Computed values

Within r2SCAN molecular dynamics, one impact of a neutral 35 eV Ar atom on bare Cu(111) (incident along the normal, aimed at a point 0.1 Å from the highest Cu atom, on a line that passes 0.10 Å from Cu at the top and 1.36 Å from Cu 2.1 Å below the top, slab at 0 K, depths below the host's highest atom, negative above it) (remark: one trajectory, not a mean) is found to have a ΔE_pot at 517.2 fs of 6.78 eV.